Formula & Space group & System & Functional & Remark & Calculated band gap [eV] \\
\hline
AgGe$_2$As$_3$(010) slab & No. 9 & film thickness 12.2 Å & r2SCAN & - & 0.21 \\
LaAsTe & Pnma & - & WC & doubtful: the gap is so narrow that the bands may be crossed or inverted & 0.05 \\
CrSCl & P3m1 & sheet, 3 layers & HLE17 & - & 1.20 \\
inverse Heusler Fe$_2$CoGe(110) slab & - & film thickness 4.0 Å & r2SCAN+rVV10 & - & 0.00 \\
ScGeO(100) slab & No. 129 & film thickness 9.2 Å & HSE06 & - & 0.00 \\
CaGe2O5 & Pbam & - & DD-RSH-CAM & - & 6.35 \\
MoPtNi$_2$(100) slab & No. 119 & film thickness 5.4 Å & HSE06 & - & 0.00 \\
CoNi$_2$Al$_2$(001) slab & No. 139 & film thickness 14.4 Å & r2SCAN+rVV10 & - & 0.00 \\
Rb$_4$KF$_5$(001) slab & No. 87 & film thickness 11.1 Å & HISS & - & 7.56 \\
Au$_3$Cu$_2$Ge(110) slab & No. 123 & film thickness 8.8 Å & HSE12+SOC & - & 0.00 \\
Ti$_{13}$Ni$_2$(110) slab & No. 2 & film thickness 8.3 Å & HISS & - & 0.00 \\
YScIn$_2$N$_4$(100) slab & No. 119 & film thickness 4.7 Å & r2SCAN & - & 1.30 \\